Simulation summary

Formula; Space group; System; Functional; Remark; Result
fluorine substituting for oxygen in amorphous InGaZnO₄; -; site bonds in the undoped host: Ga–O 1.82 Å, Zn–O 2.01 Å, In–O 2.11 Å, EF = E_VBM + Eg, atomic references ½F₂ and ½O₂; HISS; "a learned potential made the glass; not checked against measurements; one site in one model"; formation energy (charge +1) -0.34 eV
a-In-Ga-O (cation ratio In:Ga = 1:1); -; "O atom (bonded to 2 In and 2 Ga; 3.30 Å from the defect) at an O vacancy (charge 0; the missing O was bonded to 1 In and 2 Ga; nearest metals Ga at 1.4 Å, Ga at 1.6 Å, In at 2.6 Å, In at 3.8 Å and In at 3.9 Å)"; HSE06 on r2SCAN geometries; "such values missed their lab check; a learned potential made the glass"; quadrupole coupling C_Q of ¹⁷O -3.07 MHz
Pbca-HfO₂ (antipolar orthorhombic polymorph); -; epitaxial constraint: polar phase (001), biaxial strain -2%, orientation chosen by lowest energy for this phase; r2SCAN+rVV10; -; "effective coordination number of Hf 6.8; mean bond length of Hf 2.135 Å; effective coordination number of O 3.4; mean bond length of O 2.132 Å"
the aqueous cleavage of the Si-O bond of Si(CH3)(OH)2-OSi(OH)3 (a cluster model of a low-k organosilicate) by H3PO4; -; 3 further explicit waters, etchant at 1 mol/L, associative path; ωB97M-V/SMD//B3LYP-D4; this method missed its lab check; "Gibbs energy of the reactant complex relative to the separated reactants (25 °C) 21.6 kJ/mol; Gibbs energy of the intermediate relative to the separated reactants (adduct, 25 °C) 75.8 kJ/mol; Gibbs energy of the second transition state relative to the separated reactants (Si-O breaks and H transfer, 25 °C) 85.0 kJ/mol; Gibbs energy of the product complex relative to the separated reactants (25 °C) 17.8 kJ/mol"
interstitial H in a non-crystalline In-Ga-Zn mixed oxide (In:Ga:Zn = 1:2:1 by moles of metal); -; mean across samples; HSE06 (relaxed in HSE06); "a learned potential made the glass; the activation energy is too high, to judge by measurements"; long-range migration barrier from the deepest site (charge +1) 1.37 eV
dissociation of adsorbed SiBrCl₂ into SiCl₂* and Br* on Si-terminated TaSi₂(101̄2); -; -; rev-vdW-DF2; not checked against measurements; reaction energy (each species adsorbed separately) -0.28 eV
unsupported (1̄11) nanosheet comprising 5 cationic layers of m-ZrO₂ (P21/c); -; double-sided NH₃ adsorption, 3 per side per 44 Å² cell; r2SCAN+rVV10; not checked against measurements; "change from the bulk in the spacing between cation layers 1 and 2 (counted from the surface, mean of both faces) 0.3 %; change from the bulk in the spacing between cation layers 2 and 3 (counted from the surface, mean of both faces) 0.4 %"
MgO(100)-supported Al_5 cluster (bare support); -; most stable isomer lying flat on the surface; r2SCAN+rVV10; -; "shortest Al-Al distance within the cluster 2.71 Å; shortest distance to a surface O atom 1.96 Å; net Bader charge on the cluster 0.51 e; net Hirshfeld spin moment on the cluster 0.6 μB; adhesion energy against the free cluster frozen in this shape (positive if bound) 4.77 eV"
gas-phase ligand-exchange reaction GeCl₄ + SiH₃N(CH₃)₂ → GeCl₃N(CH₃)₂ + SiH₃Cl; -; -; transition-state theory with Eckart tunneling on PBE0-D3(BJ)//ωB97X-D3(BJ); "not checked against measurements; part of the path wasn't followed, so the barrier may be higher"; "log10 of the rate constant in cm³ molecule⁻¹ s⁻¹ (100 °C, high-pressure limit) -23.4; log10 of the rate constant in cm³ molecule⁻¹ s⁻¹ (200 °C, high-pressure limit) -21.8; log10 of the rate constant in cm³ molecule⁻¹ s⁻¹ (300 °C, high-pressure limit) -20.8; log10 of the rate constant in cm³ molecule⁻¹ s⁻¹ (400 °C, high-pressure limit) -20.0"
amorphous In-Ga-Zn oxide (In:Ga:Zn = 4:1:1); -; Ga atom (bonded to 4 O at 1.87 to 1.98 Å), defect-free, quenched sample 1; LAK on r2SCAN geometries; "such values missed their lab check; a learned potential made the glass"; quadrupole coupling C_Q of ⁷¹Ga -27.5 MHz
H/Si(100)-(2×1) (1 ML, one H per dimer atom); -; "surface Si atom (bonded to H and 2 Si, and to Br of the adsorbate; level with the adsorbate-free surface's top heavy atom; one of 2 alike) beside reacted Br2 (split into 2 × Br (on Si)), adsorbate coverage of 0.85 per nm²"; PBEsol ΔSCF on r2SCAN+rVV10 geometries; "its lab check passed, but had no case like this; other products may be lower"; "core-level Si 2p3/2 binding energy (from the vacuum level of the adsorbate-free surface, calibrated to one measured line) 104.83 eV; core-level Si 2p3/2 binding-energy shift (relative to the substrate's own line) 0.84 eV"
cubic Ga₂Au; Fm3̄m; relaxed using the r2SCAN functional; HSE06 + Boltzmann transport with a constant mean free path; not checked against measurements; "transverse orbital magnetoresistance Δρ/ρ (averaged over three axes, with field times mean free path at 100 T nm) 0.96 %; transverse orbital magnetoresistance Δρ/ρ (averaged over three axes, with field times mean free path at 1000 T nm) 25 %; longitudinal orbital magnetoresistance Δρ/ρ (averaged over three axes, with field times mean free path at 100 T nm) 0.67 %; longitudinal orbital magnetoresistance Δρ/ρ (averaged over three axes, with field times mean free path at 1000 T nm) 18 %"
α-cristobalite SiO2(101) with 4.9 single silanols per nm²; -; "C atom (in C7H19HfN2O; bonded to 3 H and N; 3.9 Å above the adsorbate-free surface's top heavy atom) of the adsorbed product of the step O-Hf(NEtMe)3* + MeOH → O-Hf(NEtMe)2(OMe)* + HNEtMe (earlier: Hf(NEtMe)4 binds at O-H and loses NEtMe as HNEtMe), coverage 0.61 per nm²"; PBEsol ΔSCF on r2SCAN+rVV10 geometries; "its lab check passed, but had no case like this; the product may have lower forms"; core-level C 1s binding energy (from the vacuum level of the adsorbate-free surface, calibrated to one measured line) 290.55 eV
Pd(111) slab, initially bare, with H surface coverage of 1.3 atoms per square nanometre; -; reaction 1/2 H2(g) → H(surface), 0.79 nm² surface cell; r2SCAN+rVV10; "this method missed its lab check; its electronic state is in doubt; r2SCAN+rVV10's magnetism here may be an artefact"; mean reaction energy (from zero up to this coverage) -0.64 eV
the gas-phase reaction MnCp(CO)2(py) → MnCp(CO)(py) + CO; -; py: pyridine; a collision-limit estimate on ωB97M-V//PBE0-D3(BJ); "not checked against measurements; unsure, as CCSD(T) disagrees; a ground state's spin is unsure"; "log10 of an upper bound on the high-pressure rate constant in s⁻¹ (200 °C) 3.7; log10 of an upper bound on the high-pressure rate constant in s⁻¹ (300 °C) 6.5; log10 of an upper bound on the high-pressure rate constant in s⁻¹ (400 °C) 8.4"
aqueous conversion of [Ta(C6H4O2)2(OH)(H2O)2] (pentagonal bipyramidal, singlet, ligand bound by 4 phenolic O) to [Ta(C6H4O2)(C6H5O2)(OH)2(H2O)2] (pentagonal bipyramidal, singlet, ligand bound by 3 phenolic O, protonated at phenolic O); -; "balanced by liquid water; ligand, in any protonation state: catecholate"; ωB97M-V/SMD//B3LYP-D4 with 12 explicit outer waters and a learned potential's vibrations; "not checked against measurements; unsure by about 10 kJ/mol"; standard Gibbs energy change at 25 °C 30.0 kJ/mol
N_O at the 180° domain wall on (100) in polar orthorhombic Hf₀.₅Zr₀.₅O₂ (space group Pca2_1); -; cations ordered in alternating (001) layers, wall conserving the tetragonal pattern and polar-layer registry, q = -1 defect on a 3-coordinate O site, (0.25, 0.75, 0.25) in the paraelectric parent cell, one per 51 Å² of wall, switching path with O inside its cation tetrahedron throughout; r2SCAN on r2SCAN+rVV10 geometries; "not checked against measurements; depends on the cell's width"; barrier for the same area of wall without the defect 0.292 eV
the reaction Al(CH3CH(CH2)CH3)(acac)* → Al(acac)* + CH3CH(CH2)CH3* on Al/Ni-terminated NiAl(110); -; acac: acetylacetonate; r2SCAN+rVV10//rev-vdW-DF2; the same calculation in rev-vdW-DF2 missed its lab check; activation barrier from the adsorbed reactant 0.92 eV
CCH₂CH₂CCCH₂CHC* dissociation into CCH₂CH₂C* and CCH₂CHC* on O-precovered Ir(211) (3.7 O/nm²); -; surface cell area 1.09 nm²; RPBE//rev-vdW-DF2; the layer rearranges into a higher form than its reference, and a lower one may exist; activation barrier from the adsorbed reactant 1.02 eV
loss of one H atom from adsorbed CHOH to the Ni(111) surface, leaving COH* and H*; -; -; RPBE//rev-vdW-DF2; -; activation barrier from the adsorbed reactant 0.12 eV
gas-phase dissociative ionization e⁻ + GeMe(OH)3 → GeMe(OH)2⁺ + OH + 2 e⁻; -; -; ωB97M-V//ωB97X-D3(BJ); not checked against measurements; thermochemical threshold energy at 0 K 11.44 eV
an isolated pair of neutral Be and N atoms; -; lowest electronic state found, head-on collision, by centre-of-mass energy; scalar-relativistic ωB97M-V; not checked against measurements; "distance of closest approach (at 1 eV) 1.134 Å; distance of closest approach (at 3 eV) 1.054 Å; distance of closest approach (at 10 eV) 0.915 Å; distance of closest approach (at 30 eV) 0.733 Å; distance of closest approach (at 100 eV) 0.4741 Å; distance of closest approach (at 300 eV) 0.3051 Å"
reaction Ni(Me-amd)* + H* → Ni* + HMe-amd* on Ni/Si-terminated NiSi(111); -; HMe-amd: N,N'-dimethylacetamidine, Me-amd: N,N'-dimethylacetamidinate; RPBE//rev-vdW-DF2; this method puts whole depositions too far uphill; reaction energy (each species adsorbed separately) 0.63 eV
Cl on Se's site in free-standing monolayer WSe2 (2H) under 4% biaxial tension; -; -; rev-vdW-DF2; "depends on the cell's size; a lower bound, as the guest's own compounds aren't counted; not checked against measurements"; "formation energy when neutral (W-rich, with Cl from Cl2 gas) 0.19 eV; formation energy when neutral (Se-rich, with Cl from Cl2 gas) 0.87 eV"
Mn–Tl pair (neutral atoms, isolated); -; lowest state found, referenced to the free atoms; scalar-relativistic ωB97M-V; not checked against measurements; "interaction energy (0.3 Å apart) 11107.4 eV; interaction energy (0.35 Å apart) 7346.6 eV; interaction energy (0.4 Å apart) 5002.2 eV; interaction energy (0.45 Å apart) 3530.1 eV; interaction energy (0.5 Å apart) 2560.5 eV; interaction energy (0.6 Å apart) 1392.5 eV"
Si2N2O; Cmc21; O on N's site next to O on N's site, in its lowest form at each charge; DD-r2SCAN; not checked against measurements; "lowest principal value of the elastic dipole (positive if it expands the crystal) (charge -2, Fermi level at the valence band top) 1.3 eV; middle principal value of the elastic dipole (positive if it expands the crystal) (charge -2, Fermi level at the valence band top) 9.9 eV; highest principal value of the elastic dipole (positive if it expands the crystal) (charge -2, Fermi level at the valence band top) 17.0 eV"
the asymmetric 93° grain boundary (-1 -1 0)/(1 4 -3) in FeB-type TiSi; -; -; PBEsol; "not checked against measurements; a lower structure may exist"; grain boundary energy 1.48 J/m²
a-InGaZnO (In:Ga:Zn = 2:1:2); -; O atom (bonded to 2 In and 2 Zn at 1.92 to 2.20 Å), defect-free quenched configuration #1; LAK on r2SCAN geometries; "such values missed their lab check; a learned potential made the glass"; quadrupole coupling C_Q of ¹⁷O 3.26 MHz
zinc-blende Si₀.₅Ge₀.₅; -; Vac_Ge, an ordered alloy, charge -2, spin 1, about D2d symmetry, nucleus: Ge with 4 Si at 2.40 to 2.41 Å, 6.26 Å from the atom with the most spin, mean of 8 alike; PBEsol on HSE06 geometries; "a lower, rearranged state exists; the state is in doubt; the isotropic part lacks core polarization"; "isotropic ⁷³Ge hyperfine coupling a -1.10 MHz; axial ⁷³Ge hyperfine coupling b (A∥ = a + 2b) -0.19 MHz"
the aqueous cleavage of the Ge-Ge bond of Ge(GeH3)2F-GeH3 (a cluster model of germanium) by HF; -; 3 further explicit waters, etchant at 1 mol/L, direct path with no adduct; PBE0-D3(BJ)/SMD//B3LYP-D4; this method missed its lab check; "Gibbs energy of the reactant complex relative to the separated reactants (25 °C) 20.7 kJ/mol; Gibbs energy of the transition state relative to the separated reactants (Ge-F forms, Ge-Ge breaks and 4 H transfers, 25 °C) 152.2 kJ/mol; Gibbs energy of the product complex relative to the separated reactants (25 °C) 34.6 kJ/mol"
zinc-blende AlP; F4̄3m; Bᵢ; HSE06; "a lower state may be missing; this method missed its lab check"; "transition level above valence band (+1/0) 1.76 eV; transition level below conduction band (+1/0) 0.52 eV; transition level above valence band (0/-1) 2.08 eV; transition level below conduction band (0/-1) 0.20 eV"
HCl adsorbed on Mo(110) precovered with 8.9 Cl per nm²; -; 1.12 nm² cell; rev-vdW-DF2; this method missed its lab check on clean surfaces; adsorption energy (negative if bound) -0.19 eV